Calculated properties

According to PBEsol, Rh4AuCd3 (space group P4/mmm) has an atomic volume of 16 Å³/atom.
At the r2SCAN level, Sr2GaP2O8F2 (space group P21/c) (remark: doubtful: the cell may not be fully relaxed; without LO-TO splitting) shows an ω_max(Γ) of 1070 cm-1.
According to PBEsol, TiInF6 (space group R-3m) (remark: doubtful) has a computed Eg of 0.0 eV.
At the PBEsol level, CsSrH3 (space group Pm-3m) (uniaxial strain ∥ [001]: +2%, transverse dimensions constant) shows a static dielectric constant κ of 19.
According to MACE-MPA-0 (machine-learned potential), NaTbTe2 (space group R-3m) has an elastic stiffness constant C44 of 14.74 GPa, a Voigt-Reuss-Hill Poisson ratio ν_VRH of 0.229, a vL (polycrystal) of 3.017 km/s, a polycrystalline transverse sound velocity of 1.789 km/s and a θD from elastic constants of 184.7 K.
According to r2SCAN, MgCd2Cu2O5 (space group Cm) (remark: not the ground state) has a maximum site-projected spin moment of 0.657 μ_B.
At the PBEsol+SOC level, CrCu2ZnN (space group P4/mmm) (biaxially strained by -1.5% in the (001) plane) shows a computed Eg of 0.0 eV.
At the HSE06+D3 level, Ca2Al2Se5 (space group P-3m1) shows a lattice parameter a of 4.006 Å, a lattice parameter c of 16.83 Å, a density of 3.755 g/cm3 and an average distance from each atom to its closest neighbor of 2.526 Å.
According to PET-OMat-S (machine-learned potential), CrFeB2 (space group Cmcm) has a VRH shear modulus G of 162.4 GPa, a Hill-averaged Young's modulus of 397.3 GPa, a highest zone-center phonon frequency of the computed cell of 834.9 cm-1, a Voigt-Reuss-Hill Poisson ratio ν_VRH of 0.223, a vL (polycrystal) of 8.394 km/s and a polycrystalline transverse sound velocity of 5.012 km/s.
At the AM05 level, La3V2N6 (space group I4/mmm) shows a near-Fermi-level density of states (DOS, window half-width ≈ 0.4 eV) of 0.237 states/eV per atom.
At the HLE17 level, Mg2HgS2Te (space group Cmc21) shows a computed Eg of 2.2 eV.
According to rev-vdW-DF2, ordered HfS0.5Se1.5 (space group P3m1) has a bulk modulus K of 36 GPa.
At the PBEsol level, CdZn2O3 (space group P3m1) shows a ΔEf of -1.3 eV atom⁻¹.
At the PBEsol level, Ba2IrAl (space group R3m) shows an elastic stiffness constant C13 of 6.56 GPa, an elastic stiffness constant C33 of 19.63 GPa, an elastic stiffness constant C44 of 2.55 GPa, a Voigt-Reuss-Hill Poisson ratio ν_VRH of 0.380, a vL (polycrystal) of 2.141 km/s and a polycrystalline transverse sound velocity of 0.941 km/s.
At the SOGGA level, SrLi2SiTe4 (space group I222) shows an atomic volume of 28 Å³/atom.
According to r²SCAN-L, HfRh6Ga (space group P4/mmm) has a near-Fermi-level density of states (DOS, window half-width ≈ 0.2 eV) of 0.815 states/eV per atom.